1. Sc3Co4Ga2 (C2/m): r²SCAN volume per atom 16 Å³/atom